Simulation summary

In-Ga-Zn oxide (amorphous, 1:3:6 metal atomic ratio), Zn atom (bonded to 4 O; 2.34 Å from the defect) at an O vacancy with one H 2.4 Å away (charge -1; as H on metal; the missing O was bonded to 2 In, 1 Ga and 1 Zn; the metals nearest to the vacant site are In at 1.7 Å, Ga at 1.9 Å, Zn at 2.3 Å, In at 2.6 Å and Zn at 3.4 Å) / HSE06 on r2SCAN geometries (remark: such values missed their lab check; a learned potential made the glass; it may ionize in a larger cell; metals trap two of the electrons, and in HSE06 such forms are almost never as stable as charge +1) / ⁶⁷Zn quadrupolar coupling constant C_Q 40.4 MHz
In-Ga-Zn oxide (amorphous, 2:1:3 metal atomic ratio), Zn atom (bonded to 4 O; 3.89 Å from the defect) at an O vacancy (charge +2; the missing O was bonded to 2 Ga and 2 Zn; nearest metals Ga at 2.1 Å, Zn at 2.2 Å, Zn at 2.4 Å, Ga at 2.4 Å and Zn at 3.2 Å) / HSE06 on r2SCAN geometries (remark: such values missed their lab check; a learned potential made the glass) / ⁶⁷Zn quadrupolar coupling constant C_Q 21.1 MHz
gallium zinc oxide (amorphous, 1 Ga per 2 Zn), Zn atom (neighbours O at 1.92, 1.96 and 2.31 Å; H at 1.62 Å; nearest metal Zn at 2.92 Å; 1.62 Å from the defect) at an O vacancy holding one H (charge -1; as H on metal; the missing O was bonded to 4 Zn; nearest metals Zn at 1.8 Å, Zn at 1.8 Å, Zn at 2.0 Å, Zn at 2.2 Å and Ga at 3.1 Å) / r²SCAN (remark: such values missed their lab check; a learned potential made the glass; it may ionize in a larger cell; metals trap two of the electrons, and in HSE06 such forms are almost never as stable as charge +1) / ⁶⁷Zn quadrupolar coupling constant C_Q 36.1 MHz / quadrupolar asymmetry 0.63
gallium zinc oxide (amorphous, 1 Ga per 5 Zn), Zn atom (bonded to 5 O; to 4 O without the defect; 2.73 Å from the defect) at interstitial H (charge -1; as a hydroxyl; nearest metals Zn at 2.4 Å, Zn at 2.6 Å, Zn at 2.7 Å, Zn at 2.7 Å and Zn at 2.7 Å) / r²SCAN (remark: such values missed their lab check; a learned potential made the glass; metals trap two of the electrons, and in HSE06 such forms are almost never as stable as charge +1; includes a lasting rearrangement of the glass) / ⁶⁷Zn quadrupolar coupling constant C_Q -11.2 MHz / quadrupolar asymmetry 0.25
amorphous In-Zn oxide (In:Zn = 1:5), Zn atom (bonded to 4 O; 3.71 Å from the defect) at interstitial H (charge +1; as a hydroxyl; nearest metals Zn at 2.2 Å, Zn at 2.4 Å, Zn at 2.5 Å, Zn at 2.6 Å and Zn at 3.0 Å) / r²SCAN (remark: such values missed their lab check; a learned potential made the glass; includes a lasting rearrangement of the glass) / ⁶⁷Zn quadrupolar coupling constant C_Q 8.2 MHz / quadrupolar asymmetry 0.66
In-Ga-Zn oxide (amorphous, 1:3:2 metal atomic ratio), Zn atom (bonded to 4 O; 3.82 Å from the defect) at an O vacancy (charge 0; the missing O was bonded to 2 Ga and 2 Zn; nearest metals Zn at 1.5 Å, Ga at 1.5 Å, Zn at 2.3 Å, Ga at 2.3 Å and Ga at 3.5 Å) / r²SCAN (remark: such values missed their lab check; a learned potential made the glass) / ⁶⁷Zn quadrupolar coupling constant C_Q 38.3 MHz / quadrupolar asymmetry 0.57
gallium zinc oxide (amorphous, 5 Ga per 1 Zn), Zn atom (bonded to 4 O; 3.58 Å from the defect) at an O vacancy with one H 2.8 Å away (charge -1; as H on metal; the missing O was bonded to 3 Ga; the metals nearest to the vacant site are Ga at 1.5 Å, Ga at 1.6 Å, Ga at 2.3 Å, Ga at 2.9 Å and Ga at 3.1 Å) / HSE06 on r2SCAN geometries (remark: such values missed their lab check; a learned potential made the glass; metals trap two of the electrons) / ⁶⁷Zn quadrupolar coupling constant C_Q 31.2 MHz
In-Ga-Zn oxide (amorphous, 1:1:4 metal atomic ratio), Zn atom (bonded to 3 O; to 4 O without the defect; 1.90 Å from the defect) at an O vacancy (charge 0; the missing O was bonded to 4 Zn; nearest metals Zn at 1.6 Å, Zn at 1.9 Å, Zn at 1.9 Å, Zn at 3.0 Å and In at 3.6 Å) / r²SCAN (remark: such values missed their lab check; a learned potential made the glass) / ⁶⁷Zn quadrupolar coupling constant C_Q -8.2 MHz / quadrupolar asymmetry 0.66
In-Ga-Zn oxide (amorphous, 1:4:1 metal atomic ratio), Zn atom (bonded to 4 O; 2.48 Å from the defect) at interstitial H (charge +1; as a hydroxyl; nearest metals Ga at 2.4 Å, Zn at 2.5 Å, Ga at 3.1 Å, Ga at 3.2 Å and Ga at 3.3 Å) / LAK on r2SCAN geometries (remark: such values missed their lab check; a learned potential made the glass; includes a lasting rearrangement of the glass) / ⁶⁷Zn quadrupolar coupling constant C_Q -20.7 MHz
gallium zinc oxide (amorphous, 1 Ga per 1 Zn), Zn atom (bonded to 4 O at 1.94 to 2.02 Å), quenched sample no. 8, free of defects / HSE06 on r2SCAN geometries (remark: such values missed their lab check; a learned potential made the glass) / ⁶⁷Zn quadrupolar coupling constant C_Q -13.5 MHz
amorphous form of InGaZnO4, Zn atom (bonded to 3 O; to 4 O without the defect; 1.71 Å from the defect) at an O vacancy holding one H (charge -1; as H on metal; the missing O was bonded to 1 In, 2 Ga and 1 Zn; nearest metals Ga at 1.5 Å, Zn at 1.7 Å, In at 2.4 Å, Ga at 2.5 Å and Ga at 2.9 Å) / HSE06 on r2SCAN geometries (remark: such values missed their lab check; a learned potential made the glass; it may ionize in a larger cell; metals trap two of the electrons, and in HSE06 such forms are almost never as stable as charge +1) / ⁶⁷Zn quadrupolar coupling constant C_Q 20.7 MHz
amorphous In-Zn oxide (In:Zn = 1:3), Zn atom (bonded to 4 O; 3.94 Å from the defect) at interstitial H (charge -1; as H on metal; nearest metals Zn at 1.6 Å, Zn at 1.9 Å, In at 2.2 Å, Zn at 3.0 Å and Zn at 3.1 Å) / r²SCAN (remark: such values missed their lab check; a learned potential made the glass; usually not the lowest form at this charge) / ⁶⁷Zn quadrupolar coupling constant C_Q -16.6 MHz / quadrupolar asymmetry 0.79
amorphous In-Ga-Zn oxide (In:Ga:Zn = 2:3:1), Zn atom (bonded to 4 O at 1.96 to 2.02 Å), defect-free, quenched sample 3 / HSE06 on r2SCAN geometries (remark: such values missed their lab check; a learned potential made the glass) / ⁶⁷Zn quadrupolar coupling constant C_Q 19.9 MHz
indium zinc oxide (amorphous, 1 In per 2 Zn), Zn atom (bonded to 4 O; to 5 O without the defect; 2.81 Å from the defect) at interstitial H (charge -1; as H on metal; nearest metals Zn at 1.8 Å, In at 1.9 Å, In at 2.3 Å, Zn at 2.8 Å and Zn at 3.2 Å) / r²SCAN (remark: such values missed their lab check; a learned potential made the glass; usually not the lowest form at this charge; includes a lasting rearrangement of the glass) / ⁶⁷Zn quadrupolar coupling constant C_Q -18.6 MHz / quadrupolar asymmetry 0.57
In-Ga-Zn oxide (amorphous, 5:1:6 metal atomic ratio), Zn atom (bonded to 4 O at 1.91 to 2.13 Å), quenched sample no. 7, free of defects / HSE06 on r2SCAN geometries (remark: such values missed their lab check; a learned potential made the glass) / ⁶⁷Zn quadrupolar coupling constant C_Q 19.7 MHz
indium zinc oxide (amorphous, 2 In per 1 Zn), Zn atom (neighbours O at 2.05, 2.10, 2.10 and 2.23 Å; H at 1.70 Å; nearest metal Zn at 2.80 Å; 1.7 Å from the defect) at an O vacancy holding one H (charge -1; as H on metal; the missing O was bonded to 2 In and 1 Zn; nearest metals In at 1.4 Å, In at 2.0 Å, Zn at 3.1 Å, Zn at 3.2 Å and In at 3.7 Å) / LAK on r2SCAN geometries (remark: such values missed their lab check; a learned potential made the glass; metals trap two of the electrons, and in HSE06 such forms are almost never as stable as charge +1; includes a lasting rearrangement of the glass; the sign means little, as η is near 1) / ⁶⁷Zn quadrupolar coupling constant C_Q -9.6 MHz / quadrupolar asymmetry 0.99